According to r2SCAN+rVV10, SrZn₂Sb₂ in I4/mmm, no. 139 has a formation enthalpy of -0.51 eV/atom. At the r2SCAN meta-GGA level, NbCu in P4/nmm, no. 129 shows a formation enthalpy of 0.16 eV/atom. At the GGA-PBEsol level, V3GaB8 in P-6m2 shows a formation enthalpy of -0.53 eV/atom. At the r2SCAN meta-GGA level, Lu₂MoCo₂ in Immm, no. 71 shows a formation enthalpy of -0.07 eV/atom. At the r2SCAN meta-GGA level, KSnBi in R3m, no. 160 shows a formation enthalpy of -0.36 eV/atom. At the r2SCAN+rVV10 level, Li₂BeSe₂ in Ibam, no. 72 shows a formation enthalpy of -1.16 eV/atom. According to r2SCAN+rVV10, ordered ZnTe₀.₅S₀.₅ in Cm, no. 8 has a formation enthalpy of -0.71 eV/atom. According to r2SCAN+rVV10, Sr2Hg4Nb3O10 in Cmmm has a formation enthalpy of -2.41 eV/atom. According to r2SCAN+U, Cu₅MgO₈ in I4̄m2, no. 119 has a formation enthalpy of -0.92 eV/atom. According to r2SCAN meta-GGA, Li3Mn5Ni5Ge5 in Pmmn has a formation enthalpy of -0.19 eV/atom. According to vdW-DF3-opt2, ZrW₂O₈ in C2/c, no. 15 has a formation enthalpy of -2.61 eV/atom. According to r2SCAN meta-GGA, PdAu₃Sb₄ in P3̄m1, no. 164 has a formation enthalpy of -0.10 eV/atom. According to r2SCAN meta-GGA, PtZr4N3 in P63/mmc has a formation enthalpy of -1.63 eV/atom. At the HSE06 hybrid DFT level, MgNiP₂O₇ in P1, no. 1 shows a formation enthalpy of -2.35 eV/atom. According to r2SCANh, Bi₂O₃ in C2/c, no. 15 has a formation enthalpy of -1.21 eV/atom. As measured, Bi2O3 (P21/c) has a formation enthalpy of -578 kJ/mol (298 K). According to r2SCAN meta-GGA, Fe₄CoGa₂ in R3̄m, no. 166 has a formation enthalpy of -0.10 eV/atom. At the GGA-PBEsol level, Cu7MgGe8O24 in P2/m shows a formation enthalpy of -1.33 eV/atom. According to r2SCAN meta-GGA, RbBa₃Ca₁₂Nb₁₆O₄₈ in Pm, no. 6 has a formation enthalpy of -3.03 eV/atom. At the PBE0 level, Li5SbO5 in C2/m shows a formation enthalpy of -1.94 eV/atom. At the r2SCAN+rVV10 level, Ba₂CdTaO₆ in Fm3̄m, no. 225 shows a formation enthalpy of -2.72 eV/atom. At the r2SCAN+rVV10 level, CdIn₃SnP₅ in C222₁, no. 20 shows a formation enthalpy of -0.28 eV/atom. At the vdW-DF-cx level, PtS₂ in P2/m, no. 10 shows a formation enthalpy of -0.23 eV/atom. Experimentally, PtS2 (P-3m1) has a formation enthalpy of -108.8 kJ/mol. At the r2SCAN meta-GGA level, Sr₄La₅C₁₈ in C2/c, no. 15 shows a formation enthalpy of -0.21 eV/atom. At the r2SCAN+rVV10 level, RuAsP₃ in Pc, no. 7 shows a formation enthalpy of -0.43 eV/atom.